First-principles data

Within r2SCAN, the (010) surface plane of Ca$_{3}$MgHf$_{3}$ZrO$_{12}$ (No. 1) is found to have a surface energy per unit area of 1.44 J m-2. Within r2SCAN+rVV10, a film of Ag (110) on PdTe (10$\bar{1}$0) is found to have an ideal work of separation of 1.60 J m-2, a shortest nearest-neighbor distance across the interface of 2.85 Å and a contact potential difference (CPD) of -0.718 eV.